DFT results

According to PET-OMat-S (machine-learned potential), FeCu2Ga (P4/mmm) has a ΔE_f of -0.03 eV atom⁻¹.
At the MACE-MPA-0 (machine-learned potential) level, CoInAl2 (Cmcm) (remark: doubtful: it relaxed to a cell whose proportions differ from the given one's by over 8%) shows a ΔE_f of -0.20 eV atom⁻¹.
According to optB88-vdW, La3Pd4Si4 (Immm) (remark: doubtful: it includes the strain energy of another functional's geometry) has a ΔE_f of -0.88 eV atom⁻¹.
According to r²SCAN+SOC, YTiPd6 (Pmm2) (remark: doubtful: it includes the strain energy of another functional's geometry) has a ΔE_f of -0.69 eV atom⁻¹.
At the PBEsol level, KInBr3 (R-3) shows a ΔE_f of -1.29 eV atom⁻¹.
According to PBEsol, NaRbLa2O4 (P-6m2) has a ΔE_f of -2.68 eV atom⁻¹.
At the HSE06 level, BaYSe2H (P4/mmm) shows a ΔE_f of -1.77 eV atom⁻¹.
At the PBEsol level, HfCrIr6 (P4/mmm) shows a ΔE_f of -0.48 eV atom⁻¹.
At the HSE06 level, Y8Pd (P-62m) (remark: doubtful: it includes the strain energy of another functional's geometry) shows a ΔE_f of -0.24 eV atom⁻¹.
According to PBEsol, MnCu2SO6 (R3) (remark: doubtful) has a ΔE_f of -0.77 eV atom⁻¹.
According to MACE-MPA-0 (machine-learned potential), CuAu-I-type PtMn (remark: doubtful: it relaxed to a cell whose proportions differ from the given one's by over 8%) has a ΔE_f of -0.40 eV atom⁻¹.
At the r2SCAN level, K2RuO2F4 (C2/m) shows a ΔE_f of -2.17 eV atom⁻¹.
According to RPA@r²SCAN, Rh7Li (Fm-3m) has a ΔE_f of -0.03 eV atom⁻¹.
At the HSE06 level, Rb5LiSbAs (R3m) shows a ΔE_f of -0.41 eV atom⁻¹.
At the PBEsol level, Ca2ScIn9 (I4/mmm) shows a ΔE_f of -0.36 eV atom⁻¹.
According to r²SCAN+D3(BJ), SrIn2O4 (C2/m) has a ΔE_f of -2.13 eV atom⁻¹.
At the AM05 level, CdSnSTe (R3m) (remark: doubtful: it includes the strain energy of another functional's geometry) shows a ΔE_f of -0.31 eV atom⁻¹.
At the r2SCAN level, Co3AgCu4 (P2/m) (remark: doubtful: it includes the strain energy of another functional's geometry) shows a ΔE_f of 0.22 eV atom⁻¹.
At the r2SCAN level, Ta4CoP (P4/mcc) shows a ΔE_f of -0.47 eV atom⁻¹.
According to r²SCAN+D3(BJ), SnO2 (P-3m1) has a ΔE_f of -1.71 eV atom⁻¹. Experiment gives SnO2 (P42/mnm) a formation enthalpy of -2.0066 eV/atom (298 K, combustion calorimetry).
At the HSE06 level, Mn3PbGe2 (P6/mmm) (remark: doubtful: it includes the strain energy of another functional's geometry) shows a ΔE_f of 0.34 eV atom⁻¹.
At the rev-vdW-DF2 level, ReNbS4 (R3m) shows a ΔE_f of -0.84 eV atom⁻¹.
At the MS-PBEl level, Zr2PdAuGa2 (P3m1) (P3m1 ordered phase, 25% dissimilar pairs) (remark: doubtful: it includes the strain energy of another functional's geometry) shows a ΔE_f of -0.78 eV atom⁻¹.
At the r2SCAN level, Hf4CuAg3Ge8 (I-42m) shows a ΔE_f of -0.30 eV atom⁻¹.
According to PBEsol, RbLiPtF6 (P-31m) has a ΔE_f of -1.59 eV atom⁻¹.
At the PET-MAD-S 1.6+D3(BJ) (machine-learned potential) level, Zr2TiS3Se3 (R3) shows a ΔE_f of -1.62 eV atom⁻¹.
At the SevenNet-l3i5 (machine-learned potential) level, Au7Pt2 (P-31m) shows a ΔE_f of 0.02 eV atom⁻¹.
At the SCAN level, HgMgSeTe (Pmn21) shows a ΔE_f of -0.74 eV atom⁻¹.
According to MACE-MPA-0 (machine-learned potential), Cd3N2 (C2/m) has a ΔE_f of 0.57 eV atom⁻¹. Measurements on Cd3N2 (Ia-3) find a formation enthalpy of 39.8 kcal/mol, or 0.345 eV/atom (298 K).
At the optB86b-vdW level, HfMo3N2 (P4mm) (remark: doubtful: it includes the strain energy of another functional's geometry) shows a ΔE_f of -0.83 eV atom⁻¹.
According to LDA, MnVRh2 (P4/mmm) (remark: not the ground state; doubtful: it includes the strain energy of another functional's geometry) has a ΔE_f of -0.13 eV atom⁻¹.
According to MACE-MPA-0 (machine-learned potential), Ta2S5 (C2/c) has a ΔE_f of -0.76 eV atom⁻¹.